First-principles data

crystal  system  method  remark  result
vacuum-separated ZrO2 (100) slab containing 6 cation planes and constructed from the non-centrosymmetric orthorhombic structure (space group Pca2_1)  polar axis c, 1×2 cell, bare, doped with 2 Nd for Zr and 1 O vacancy per 51 Å² cell, dopants in the outermost cation layer  PBEsol on r2SCAN+rVV10 geometries  the same calculation in r2SCAN+rVV10 missed its lab check; the doped film is only metastable; the doped film is only metastable with the dopants in the middle  E_seg relative to the middle of the film (negative means favorable) -0.740 eV per Nd
otherwise hydrogen-terminated Si(110) surface  band of the bend of SiH bonded to Ge and two Si (mixed with the bend of SiH bonded to three Si; 2 modes per cell) at the reacting site after the step SiHCl3(g) → SiHCl2* + Cl* (at two bonded surface atoms (bare Ge and bare Ge)), 1.3 nm² cell  DFT (PBEsol)  not checked against measurements; the product may have lower forms  IR band intensity per simulation cell (electric field along the surface normal) 1.6 km/mol
monoclinic gallium sesquioxide  Ca_Ga, charge +1, spin 1, on the Ga site with 6 O at a mean 2.00 Å, about C1 symmetry, nucleus: Ga with 4 O at 1.81 to 1.88 Å, 4.99 Å from the atom with the most spin  hybrid DFT (HSE06)  -  CQ(⁶⁹Ga) 33.9 MHz; η 0.69; N↑ − N↓ in the atom's Voronoi cell -0.004 electrons; PAW-sphere s spin population of the atom -0.003 electrons; integrated p spin density inside the atomic PAW sphere -0.006 electrons; integrated d spin density inside the atomic PAW sphere 0.003 electrons
MoS2 (moly disulfide)  lattice S atom given an initial recoil energy, 2H polytype, bonded to 3 Mo, 150-atom cell at 0 K, at r2SCAN+rVV10's lattice, kicked about 3° off [10-10], 65° from pointing at a bonded neighbour, on a line that passes 1.4 Å from the Mo atom 3.7 Å ahead, one trajectory after a recoil of 15.7 eV  r2SCAN molecular dynamics  -  PKA displacement magnitude Δr(t = 38.71 fs) 2.59 Å; PKA displacement magnitude Δr(t = 61.2 fs) 3.25 Å; PKA displacement magnitude Δr(t = 87.09 fs) 3.58 Å; PKA displacement magnitude Δr(t = 134.46 fs) 3.44 Å; PKA displacement magnitude Δr(t = 198.56 fs) 3.89 Å; PKA displacement magnitude Δr(t = 299.13 fs) 3.73 Å